Calculated properties

crystal & system & theory & remark & result \\
\hline
Si$_{0.5}$Ge$_{0.5}$(100)(2×1) with two H per dimer (one on each atom) & etch step (*GeH)(*Si)2Si(OH) + H2O(g) + H2O(g) → (*GeH)(*Si)Si(OH)2 + *SiH + H2O(g) (H2O breaking the Si-Si back bond, with a second H2O as the proton's relay), scission of the 2.36 Å bond at the Si center initially coordinated by one O (1.66 Å), two Si (2.35, 2.36 Å) and one Ge (2.47 Å), 1.22 nm² cell & HSE06-D3(BJ)//r2SCAN+rVV10 with a ωB97M-V cluster correction & not checked against measurements; one random arrangement of the alloy & simultaneous adsorption energy of both reactant molecules (below zero when bound) -0.88 eV; ΔE$_{rxn}$ with reactants and products at infinite separation -0.51 eV; reaction energy ΔE$_{r}$ (free reactants to adsorbed products, desorption excluded) -0.90 eV; energy required to desorb the volatile reaction product 0.38 eV \\
(2×1) Si(100) with one hydrogen atom chemisorbed on each atom of the surface dimers & etch step (*Si)2(*SiH)SiF + HF(g) + H2O(g) → (*Si)2SiF2 + *SiH2 + H2O(g) (HF breaking the Si-Si dimer bond, with H2O as the proton's relay; biaxially strained by +2%), simulation box with 1.23 nm² in-plane area & HSE06-D3(BJ)//r2SCAN+rVV10 & not checked against measurements & simultaneous adsorption energy of both reactant molecules (below zero when bound) -0.85 eV \\